With HSE06 on r2SCAN+rVV10 geometries, we obtain for 2D SnSe (monolayer, SnS prototype) (uniaxial strain ε = -2% (armchair), other in-plane axis fixed, optimized from a polar initial guess) (remark: not checked against measurements) a 2D in-plane polarization P$_{in}$ of 269 pC/m and an effective charge per metal atom averaged over the polar displacement of 5.0 e. With HSE06 on r2SCAN+rVV10 geometries, we obtain for an SnS-type monolayer of GeSe (at +1% biaxial strain, relaxed from a polar start) (remark: not checked against measurements) a 2D in-plane polarization P$_{in}$ of 483 pC/m and an effective charge per metal atom averaged over the polar displacement of 4.4 e. With HSE06 on r2SCAN+rVV10 geometries, we obtain for 2D NbOCl$_2$ (monolayer, NbOI$_2$ prototype) (subjected to +1% biaxial strain, after structural optimization of a polar input geometry) (remark: not checked against measurements) a 2D in-plane polarization P$_{in}$ of 169 pC/m and an effective charge per metal atom averaged over the polar displacement of 9.2 e. Calculations on 2D SnTe (monolayer, SnS prototype) (subjected to +2% biaxial strain, after structural optimization of a polar input geometry) with HSE06 on r2SCAN+rVV10 geometries (remark: not checked against measurements) yield a 2D in-plane polarization P$_{in}$ of 260 pC/m and an effective charge per metal atom averaged over the polar displacement of 5.6 e.